With r²SCAN+rVV10, we obtain for Fm-3m TaN(100) on Fm-3m Xe(100) a shortest distance across the interface of 3.49 Å and an interfacial dipole shift of 0.688 eV.
With r²SCAN+rVV10, we obtain for the Mo (110)/S-terminated Ti₂SC (0001) interface an interfacial work of separation of 3.18 J/m^2, a metal–substrate work of adhesion W_a (not exceeding 2σ_metal) of 3.18 J/m^2, an equilibrium contact angle of 93.2 deg and an interfacial separation of 1.91 Å.
Calculations on SiO₂ (silica) (R3̄m) with r2SCAN yield an ε_misfit on 4H-SiC(0001) (best match with symmetry retained) of 1.2 %, a minimal coincident interface area (MCIA) with 4H-SiC(0001) at 2% tolerance of 25 Å², a lattice mismatch strain on 4H-SiC(0001) (best simple match that preserves symmetry) of 1.2 % and a misfit strain for the best simple match to 4H-SiC(0001) of 1.2 %.
With r2SCAN, we obtain for W₆RuC₇ (P6̄) (remark: the crystal is unstable) a −ΔE_rxn with solid Ni of 0.03 eV per Ni atom.
Calculations on delafossite PtCoO₂ (011̄2)/zinc-blende AlSb (110) with r²SCAN+rVV10 with HSE06 band edges (remark: this method failed a lab check: a barrier's change between two metals on one substrate) yield a Schottky barrier Φ_n of 0.779 eV and a Schottky barrier Φ_p of 0.775 eV.
With r²SCAN+rVV10 with HSE06 band edges, we obtain for zircon-type ZrSiO₄ (100) on fluorite CaF₂ (111) a hole barrier from ZrSiO₄ into CaF₂ of 1.34 eV and an electron barrier from CaF₂ into ZrSiO₄ of -1.66 eV.
Calculations on rock-salt KF (100) on tetragonal WO₃ (001) with r²SCAN+rVV10 with HSE06 band edges yield a hole barrier from KF into WO₃ of 0.657 eV and an electron barrier from WO₃ into KF of 7.39 eV.
With r²SCAN+rVV10, we obtain for a film of trigonal CaO₂H₂ (0001) on c-BN (110) an interfacial work of separation of 0.340 J/m^2, a shortest distance across the interface of 1.94 Å and an interfacial dipole shift of -0.612 eV.
With a dielectric-dependent hybrid + SOC, we obtain for the junction between β-(AlₓGa₁₋ₓ)₂O₃ (x = 0.125) and β-(AlₓIn₁₋ₓ)₂O₃ (x = 0.75) on β-Al₀.₇₅Ga₁.₂₅O₃(010) (remark: this method failed a lab check: barrier for holes) a hole barrier from β-Al₀.₂₅Ga₁.₇₅O₃ into β-Al₁.₅In₀.₅O₃ of 0.250 eV.
With r²SCAN+rVV10, we obtain for a film of hexagonal MoS₂ (0001) on InSe (0001) [P6₃/mmc] an interfacial work of separation of 0.262 J/m^2, a shortest distance across the interface of 3.45 Å and an interfacial dipole shift of -0.00189 eV.
With r²SCAN+rVV10, we obtain for a film of hexagonal NbAu₂ (101̄0) on cubic ZnS (110) (remark: this method failed a lab check: work of separation) an interfacial work of separation of 1.98 J/m^2.
With r²SCAN+rVV10, we obtain for a film of rock-salt LiF (100) on γ-Bi₂MoO₆ (100), fit 2 an interfacial work of separation of 0.490 J/m^2, a shortest distance across the interface of 1.98 Å and an interfacial dipole shift of -0.771 eV.
Calculations on a film of cubic SrS (100) on tetragonal GeO₂ (100), fit 3 with r²SCAN+rVV10 yield an interfacial work of separation of 0.357 J/m^2, a shortest distance across the interface of 3.03 Å and an interfacial dipole shift of -0.877 eV.
With r²SCAN+rVV10 with HSE06 band edges, we obtain for Pnma CaTiO3(010) on I4/mmm K2HgO2(001) a hole barrier from CaTiO₃ into K₂HgO₂ of 0.503 eV and an electron barrier from K₂HgO₂ into CaTiO₃ of 1.14 eV.
With r²SCAN+rVV10 with HSE06 band edges, we obtain for zircon-type HfSiO₄ (110) on orthorhombic Mg₂SiO₄ (100) a hole barrier from HfSiO₄ into Mg₂SiO₄ of -2.87 eV and an electron barrier from Mg₂SiO₄ into HfSiO₄ of -2.37 eV.
Calculations on Sc6Tl2O (Fm-3m) with r2SCAN yield a crystallographic density D_x of 6.39 g cm⁻³, a formation energy ΔE_cp relative to the most competing phases of 15 meV per atom, an E_coh of 4.43 eV/atom and an electronic density of states at the Fermi level N(E_F) of 0.62 per eV per atom.